Computed values

Calculations on rhombohedral Tl2Zr(BO3)2 (space group R-3m) (temperature: 300, mass of: Tl, mass: 132.9) with Boltzmann equation in r²SCAN, with Tl's mass set to 132.9 yield an average phonon linewidth-to-frequency ratio at room temperature from the r2SCAN Boltzmann transport equation with the mass of one element modified of 15.3 %.
With Boltzmann equation in r²SCAN, with Ga's mass set to 300, we obtain for La3GaTe2 (space group Fddd) (temperature: 300, mass of: Ga, mass: 300.0) an average phonon linewidth-to-frequency ratio at room temperature from the r2SCAN Boltzmann transport equation with the mass of one element modified of 0.61 %, a relative coherence contribution to the lattice thermal conductivity at room temperature (BTE, r2SCAN, one element's mass changed) of 5.07 %, a Γ_4ph/Γ_total of heat-carrying phonons at room temperature (r2SCAN, BTE, mass of one element changed) of 7.5 % and a mean free path above which phonons carry half of the heat at room temperature (Boltzmann transport equation, r²SCAN, altered mass for one element) of 64.5 nm.
With Boltzmann equation in r²SCAN, with Hf's mass set to 96, we obtain for monoclinic HfMoSb4 (space group Cm) (temperature: 300, mass of: Hf, mass: 96.0) an average phonon linewidth-to-frequency ratio at room temperature from the r2SCAN Boltzmann transport equation with the mass of one element modified of 0.67 %, a relative coherence contribution to the lattice thermal conductivity at room temperature (BTE, r2SCAN, one element's mass changed) of 0.74 %, a Γ_4ph/Γ_total of heat-carrying phonons at room temperature (r2SCAN, BTE, mass of one element changed) of 2.6 % and a mean free path above which phonons carry half of the heat at room temperature (Boltzmann transport equation, r²SCAN, altered mass for one element) of 51.0 nm.
With Boltzmann equation in r²SCAN, with Cr's mass set to 101.1, we obtain for rhombohedral Y3CrO6 (space group R-3) (temperature: 300, grain: 20, mass of: Cr, mass: 101.1) an average phonon linewidth-to-frequency ratio at room temperature from the r2SCAN Boltzmann transport equation with the mass of one element modified of 1.27 %, a relative coherence contribution to the lattice thermal conductivity at room temperature (BTE, r2SCAN, one element's mass changed) of 3.42 %, a Γ_4ph/Γ_total of heat-carrying phonons at room temperature (r2SCAN, BTE, mass of one element changed) of 1.9 % and a mean free path above which phonons carry half of the heat at room temperature (Boltzmann transport equation, r²SCAN, altered mass for one element) of 104.5 nm.
Calculations on hexagonal TiMoN2 (space group P63/mmc) (temperature: 300, mass of: N, mass: 48.0) with Boltzmann equation in r²SCAN, with N's mass set to 48 yield an average phonon linewidth-to-frequency ratio at room temperature from the r2SCAN Boltzmann transport equation with the mass of one element modified of 0.20 %, a relative coherence contribution to the lattice thermal conductivity at room temperature (BTE, r2SCAN, one element's mass changed) of 0.43 %, a Γ_4ph/Γ_total of heat-carrying phonons at room temperature (r2SCAN, BTE, mass of one element changed) of 9.8 % and a mean free path above which phonons carry half of the heat at room temperature (Boltzmann transport equation, r²SCAN, altered mass for one element) of 48.6 nm.
Calculations on CeOs4B4 (space group P42/n) (temperature: 300, mass of: B, mass: 190.0) with Boltzmann equation in r²SCAN, with B's mass set to 190 yield an average phonon linewidth-to-frequency ratio at room temperature from the r2SCAN Boltzmann transport equation with the mass of one element modified of 0.86 %, a relative coherence contribution to the lattice thermal conductivity at room temperature (BTE, r2SCAN, one element's mass changed) of 3.97 %, a Γ_4ph/Γ_total of heat-carrying phonons at room temperature (r2SCAN, BTE, mass of one element changed) of 2.7 % and a mean free path above which phonons carry half of the heat at room temperature (Boltzmann transport equation, r²SCAN, altered mass for one element) of 86.1 nm.
With Boltzmann equation in r²SCAN+rVV10, with Ag's mass set to 197, we obtain for tetragonal GdAgTe2 (space group P-421m) (temperature: 300, mass of: Ag, mass: 197.0) an average phonon linewidth-to-frequency ratio at room temperature from the r2SCAN Boltzmann transport equation with the mass of one element modified of 5.23 %, a relative coherence contribution to the lattice thermal conductivity at room temperature (BTE, r2SCAN, one element's mass changed) of 15.53 %, a Γ_4ph/Γ_total of heat-carrying phonons at room temperature (r2SCAN, BTE, mass of one element changed) of 12.5 % and a mean free path above which phonons carry half of the heat at room temperature (Boltzmann transport equation, r²SCAN, altered mass for one element) of 19.9 nm.
Calculations on rhombohedral Ni2FeSbO6 (space group R3) (temperature: 300, mass of: O, mass: 128.0) with Boltzmann equation in r²SCAN, with O's mass set to 128 yield an average phonon linewidth-to-frequency ratio at room temperature from the r2SCAN Boltzmann transport equation with the mass of one element modified of 1.36 %, a relative coherence contribution to the lattice thermal conductivity at room temperature (BTE, r2SCAN, one element's mass changed) of 3.53 %, a Γ_4ph/Γ_total of heat-carrying phonons at room temperature (r2SCAN, BTE, mass of one element changed) of 3.4 % and a mean free path above which phonons carry half of the heat at room temperature (Boltzmann transport equation, r²SCAN, altered mass for one element) of 39.5 nm.
With Boltzmann equation in r²SCAN, with Ga's mass set to 27, we obtain for orthorhombic BaGa4O7 (space group Pnma) (temperature: 300, mass of: Ga, mass: 27.0) an average phonon linewidth-to-frequency ratio at room temperature from the r2SCAN Boltzmann transport equation with the mass of one element modified of 3.25 %, a relative coherence contribution to the lattice thermal conductivity at room temperature (BTE, r2SCAN, one element's mass changed) of 35.64 %, a Γ_4ph/Γ_total of heat-carrying phonons at room temperature (r2SCAN, BTE, mass of one element changed) of 12.9 % and a mean free path above which phonons carry half of the heat at room temperature (Boltzmann transport equation, r²SCAN, altered mass for one element) of 1.9 nm.
With Boltzmann equation in r²SCAN, with Mn's mass set to 40.1, we obtain for rhombohedral Ca4MnO5 (space group R-3m) (temperature: 300, grain: 50, mass of: Mn, mass: 40.1) an average phonon linewidth-to-frequency ratio at room temperature from the r2SCAN Boltzmann transport equation with the mass of one element modified of 3.42 %, a relative coherence contribution to the lattice thermal conductivity at room temperature (BTE, r2SCAN, one element's mass changed) of 9.92 %, a Γ_4ph/Γ_total of heat-carrying phonons at room temperature (r2SCAN, BTE, mass of one element changed) of 19.3 % and a mean free path above which phonons carry half of the heat at room temperature (Boltzmann transport equation, r²SCAN, altered mass for one element) of 7.0 nm.
With Boltzmann equation in r²SCAN, with N's mass set to 56, we obtain for hexagonal Hf2InN (space group P63/mmc) (temperature: 300, mass of: N, mass: 56.0) an average phonon linewidth-to-frequency ratio at room temperature from the r2SCAN Boltzmann transport equation with the mass of one element modified of 0.50 %, a relative coherence contribution to the lattice thermal conductivity at room temperature (BTE, r2SCAN, one element's mass changed) of 0.76 %, a Γ_4ph/Γ_total of heat-carrying phonons at room temperature (r2SCAN, BTE, mass of one element changed) of 8.9 % and a mean free path above which phonons carry half of the heat at room temperature (Boltzmann transport equation, r²SCAN, altered mass for one element) of 29.8 nm.
Calculations on cubic Gd3AlO (space group Pm-3m) (temperature: 300, mass of: O, mass: 100.0) with Boltzmann equation in r²SCAN, with O's mass set to 100 yield an average phonon linewidth-to-frequency ratio at room temperature from the r2SCAN Boltzmann transport equation with the mass of one element modified of 0.88 %, a relative coherence contribution to the lattice thermal conductivity at room temperature (BTE, r2SCAN, one element's mass changed) of 1.61 %, a Γ_4ph/Γ_total of heat-carrying phonons at room temperature (r2SCAN, BTE, mass of one element changed) of 8.8 % and a mean free path above which phonons carry half of the heat at room temperature (Boltzmann transport equation, r²SCAN, altered mass for one element) of 25.6 nm.
Calculations on hexagonal ordered Sc1.5In0.5N (space group P63/mmc) (temperature: 300, mass of: In, mass: 45.0) with Boltzmann equation in r²SCAN, with In's mass set to 45 yield an average phonon linewidth-to-frequency ratio at room temperature from the r2SCAN Boltzmann transport equation with the mass of one element modified of 0.73 %, a relative coherence contribution to the lattice thermal conductivity at room temperature (BTE, r2SCAN, one element's mass changed) of 0.89 %, a Γ_4ph/Γ_total of heat-carrying phonons at room temperature (r2SCAN, BTE, mass of one element changed) of 7.1 % and a mean free path above which phonons carry half of the heat at room temperature (Boltzmann transport equation, r²SCAN, altered mass for one element) of 25.4 nm.
Calculations on triclinic LiGeTe2 (space group P-1) (temperature: 300, mass of: Li, mass: 23.0) with Boltzmann equation in r²SCAN, with Li's mass set to 23 yield an average phonon linewidth-to-frequency ratio at room temperature from the r2SCAN Boltzmann transport equation with the mass of one element modified of 15.05 %.
With Boltzmann equation in r²SCAN+rVV10, with Hg's mass set to 65.4, we obtain for monoclinic ordered Hg0.5Cd0.5Te0.25Se0.75 (space group C2) (temperature: 300, mass of: Hg, mass: 65.4) an average phonon linewidth-to-frequency ratio at room temperature from the r2SCAN Boltzmann transport equation with the mass of one element modified of 10.83 %.
With Boltzmann equation in r²SCAN, with Lu's mass set to 138.9, we obtain for cubic Lu3Au3Sb4 (space group I-43d) (temperature: 300, mass of: Lu, mass: 138.9) an average phonon linewidth-to-frequency ratio at room temperature from the r2SCAN Boltzmann transport equation with the mass of one element modified of 1.98 %, a Γ_4ph/Γ_total of heat-carrying phonons at room temperature (r2SCAN, BTE, mass of one element changed) of 6.0 % and a mean free path above which phonons carry half of the heat at room temperature (Boltzmann transport equation, r²SCAN, altered mass for one element) of 31.9 nm.
Calculations on fluorite-type PtGa2 (temperature: 300, mass of: Pt, mass: 106.4) with Boltzmann equation in r²SCAN, with Pt's mass set to 106.4 yield an average phonon linewidth-to-frequency ratio at room temperature from the r2SCAN Boltzmann transport equation with the mass of one element modified of 2.42 %, a relative coherence contribution to the lattice thermal conductivity at room temperature (BTE, r2SCAN, one element's mass changed) of 2.69 %, a Γ_4ph/Γ_total of heat-carrying phonons at room temperature (r2SCAN, BTE, mass of one element changed) of 12.3 % and a mean free path above which phonons carry half of the heat at room temperature (Boltzmann transport equation, r²SCAN, altered mass for one element) of 16.3 nm.
With Boltzmann equation in r²SCAN, with P's mass set to 74.9, we obtain for TlP (space group F-43m) (temperature: 300, mass of: P, mass: 74.9) an average phonon linewidth-to-frequency ratio at room temperature from the r2SCAN Boltzmann transport equation with the mass of one element modified of 0.50 %, a relative coherence contribution to the lattice thermal conductivity at room temperature (BTE, r2SCAN, one element's mass changed) of 1.00 %, a Γ_4ph/Γ_total of heat-carrying phonons at room temperature (r2SCAN, BTE, mass of one element changed) of 46.0 % and a mean free path above which phonons carry half of the heat at room temperature (Boltzmann transport equation, r²SCAN, altered mass for one element) of 273.3 nm.
Calculations on rhombohedral molybdenum sesquioxide (Mo2O3) (space group R-3c) (temperature: 300, mass of: O, mass: 48.0) with Boltzmann equation in r²SCAN, with O's mass set to 48 yield an average phonon linewidth-to-frequency ratio at room temperature from the r2SCAN Boltzmann transport equation with the mass of one element modified of 0.32 %, a relative coherence contribution to the lattice thermal conductivity at room temperature (BTE, r2SCAN, one element's mass changed) of 0.84 %, a Γ_4ph/Γ_total of heat-carrying phonons at room temperature (r2SCAN, BTE, mass of one element changed) of 2.0 % and a mean free path above which phonons carry half of the heat at room temperature (Boltzmann transport equation, r²SCAN, altered mass for one element) of 45.2 nm.
With Boltzmann equation in r²SCAN+rVV10, with Ga's mass set to 209, we obtain for CdGa4Bi4S (space group R3m) (temperature: 300, mass of: Ga, mass: 209.0) an average phonon linewidth-to-frequency ratio at room temperature from the r2SCAN Boltzmann transport equation with the mass of one element modified of 1.61 %, a relative coherence contribution to the lattice thermal conductivity at room temperature (BTE, r2SCAN, one element's mass changed) of 1.31 %, a Γ_4ph/Γ_total of heat-carrying phonons at room temperature (r2SCAN, BTE, mass of one element changed) of 24.4 % and a mean free path above which phonons carry half of the heat at room temperature (Boltzmann transport equation, r²SCAN, altered mass for one element) of 138.1 nm.
With Boltzmann equation in r²SCAN, with Hf's mass set to 91.2, we obtain for trigonal HfTiInN (space group P-3m1) (temperature: 300, mass of: Hf, mass: 91.2) an average phonon linewidth-to-frequency ratio at room temperature from the r2SCAN Boltzmann transport equation with the mass of one element modified of 0.61 %, a relative coherence contribution to the lattice thermal conductivity at room temperature (BTE, r2SCAN, one element's mass changed) of 0.42 %, a Γ_4ph/Γ_total of heat-carrying phonons at room temperature (r2SCAN, BTE, mass of one element changed) of 7.2 % and a mean free path above which phonons carry half of the heat at room temperature (Boltzmann transport equation, r²SCAN, altered mass for one element) of 33.7 nm.
With Boltzmann equation in r²SCAN, with Te's mass set to 300, we obtain for Y2GaTe (space group R-3m) (temperature: 300, mass of: Te, mass: 300.0) an average phonon linewidth-to-frequency ratio at room temperature from the r2SCAN Boltzmann transport equation with the mass of one element modified of 1.39 %, a relative coherence contribution to the lattice thermal conductivity at room temperature (BTE, r2SCAN, one element's mass changed) of 1.81 %, a Γ_4ph/Γ_total of heat-carrying phonons at room temperature (r2SCAN, BTE, mass of one element changed) of 4.7 % and a mean free path above which phonons carry half of the heat at room temperature (Boltzmann transport equation, r²SCAN, altered mass for one element) of 21.1 nm.
Calculations on orthorhombic PrGeH (space group Cmcm) (temperature: 300, mass of: H, mass: 16.0) with Boltzmann equation in r²SCAN, with H's mass set to 16 yield an average phonon linewidth-to-frequency ratio at room temperature from the r2SCAN Boltzmann transport equation with the mass of one element modified of 0.99 %, a relative coherence contribution to the lattice thermal conductivity at room temperature (BTE, r2SCAN, one element's mass changed) of 1.35 %, a Γ_4ph/Γ_total of heat-carrying phonons at room temperature (r2SCAN, BTE, mass of one element changed) of 6.1 % and a mean free path above which phonons carry half of the heat at room temperature (Boltzmann transport equation, r²SCAN, altered mass for one element) of 29.9 nm.
With Boltzmann equation in r²SCAN+rVV10, with Li's mass set to 52, we obtain for monoclinic LiCrBr4 (space group P2/c) (temperature: 300, mass of: Li, mass: 52.0) an average phonon linewidth-to-frequency ratio at room temperature from the r2SCAN Boltzmann transport equation with the mass of one element modified of 2.63 %, a relative coherence contribution to the lattice thermal conductivity at room temperature (BTE, r2SCAN, one element's mass changed) of 8.39 %, a Γ_4ph/Γ_total of heat-carrying phonons at room temperature (r2SCAN, BTE, mass of one element changed) of 11.3 % and a mean free path above which phonons carry half of the heat at room temperature (Boltzmann transport equation, r²SCAN, altered mass for one element) of 18.1 nm.
With Boltzmann equation in r²SCAN, with Pt's mass set to 27, we obtain for orthorhombic PtAlO4 (space group Cmmm) (temperature: 300, mass of: Pt, mass: 27.0) an average phonon linewidth-to-frequency ratio at room temperature from the r2SCAN Boltzmann transport equation with the mass of one element modified of 0.52 %, a relative coherence contribution to the lattice thermal conductivity at room temperature (BTE, r2SCAN, one element's mass changed) of 0.37 %, a Γ_4ph/Γ_total of heat-carrying phonons at room temperature (r2SCAN, BTE, mass of one element changed) of 3.2 % and a mean free path above which phonons carry half of the heat at room temperature (Boltzmann transport equation, r²SCAN, altered mass for one element) of 71.5 nm.
Calculations on rhombohedral Ba3Cr2Se6 (space group R-3c) (temperature: 300, mass of: Ba, mass: 226.0) with Boltzmann equation in r²SCAN, with Ba's mass set to 226 yield an average phonon linewidth-to-frequency ratio at room temperature from the r2SCAN Boltzmann transport equation with the mass of one element modified of 2.33 %, a relative coherence contribution to the lattice thermal conductivity at room temperature (BTE, r2SCAN, one element's mass changed) of 13.20 %, a Γ_4ph/Γ_total of heat-carrying phonons at room temperature (r2SCAN, BTE, mass of one element changed) of 4.8 % and a mean free path above which phonons carry half of the heat at room temperature (Boltzmann transport equation, r²SCAN, altered mass for one element) of 24.7 nm.
Calculations on Gd3GaO6 (space group Cmc21) (temperature: 300, mass of: Ga, mass: 27.0) with Boltzmann equation in r²SCAN, with Ga's mass set to 27 yield an average phonon linewidth-to-frequency ratio at room temperature from the r2SCAN Boltzmann transport equation with the mass of one element modified of 2.00 %, a relative coherence contribution to the lattice thermal conductivity at room temperature (BTE, r2SCAN, one element's mass changed) of 7.00 %, a Γ_4ph/Γ_total of heat-carrying phonons at room temperature (r2SCAN, BTE, mass of one element changed) of 6.0 % and a mean free path above which phonons carry half of the heat at room temperature (Boltzmann transport equation, r²SCAN, altered mass for one element) of 66.4 nm.
Calculations on hexagonal ordered Sc1.5Al0.5N (space group P63/mmc) (temperature: 300, mass of: Al, mass: 3.0) with Boltzmann equation in r²SCAN, with Al's mass set to 3 yield an average phonon linewidth-to-frequency ratio at room temperature from the r2SCAN Boltzmann transport equation with the mass of one element modified of 2.40 %, a relative coherence contribution to the lattice thermal conductivity at room temperature (BTE, r2SCAN, one element's mass changed) of 1.00 %, a Γ_4ph/Γ_total of heat-carrying phonons at room temperature (r2SCAN, BTE, mass of one element changed) of 5.0 % and a mean free path above which phonons carry half of the heat at room temperature (Boltzmann transport equation, r²SCAN, altered mass for one element) of 67.5 nm.
Calculations on rhombohedral NdGaTe2 (space group R-3m) (temperature: 300, mass of: Ga, mass: 2.0) with Boltzmann equation in r²SCAN+rVV10, with Ga's mass set to 2 yield an average phonon linewidth-to-frequency ratio at room temperature from the r2SCAN Boltzmann transport equation with the mass of one element modified of 5.44 %, a relative coherence contribution to the lattice thermal conductivity at room temperature (BTE, r2SCAN, one element's mass changed) of 3.89 %, a Γ_4ph/Γ_total of heat-carrying phonons at room temperature (r2SCAN, BTE, mass of one element changed) of 10.6 % and a mean free path above which phonons carry half of the heat at room temperature (Boltzmann transport equation, r²SCAN, altered mass for one element) of 25.5 nm.
Calculations on triclinic In5SnAs3Te (space group P1) (temperature: 300, mass of: As, mass: 121.8) with Boltzmann equation in r²SCAN+rVV10, with As's mass set to 121.8 yield an average phonon linewidth-to-frequency ratio at room temperature from the r2SCAN Boltzmann transport equation with the mass of one element modified of 1.16 %, a relative coherence contribution to the lattice thermal conductivity at room temperature (BTE, r2SCAN, one element's mass changed) of 1.59 %, a Γ_4ph/Γ_total of heat-carrying phonons at room temperature (r2SCAN, BTE, mass of one element changed) of 15.7 % and a mean free path above which phonons carry half of the heat at room temperature (Boltzmann transport equation, r²SCAN, altered mass for one element) of 152.0 nm.
With Boltzmann equation in r²SCAN+rVV10, with Hg's mass set to 112.4, we obtain for HgIn2GeAs4 (space group I-42m) (temperature: 300, mass of: Hg, mass: 112.4) an average phonon linewidth-to-frequency ratio at room temperature from the r2SCAN Boltzmann transport equation with the mass of one element modified of 1.86 %, a relative coherence contribution to the lattice thermal conductivity at room temperature (BTE, r2SCAN, one element's mass changed) of 2.10 %, a Γ_4ph/Γ_total of heat-carrying phonons at room temperature (r2SCAN, BTE, mass of one element changed) of 24.8 % and a mean free path above which phonons carry half of the heat at room temperature (Boltzmann transport equation, r²SCAN, altered mass for one element) of 131.6 nm.
With Boltzmann equation in r²SCAN, with Ag's mass set to 197, we obtain for orthorhombic BaAg2SiSe4 (space group I222) (temperature: 300, mass of: Ag, mass: 197.0) an average phonon linewidth-to-frequency ratio at room temperature from the r2SCAN Boltzmann transport equation with the mass of one element modified of 10.33 %.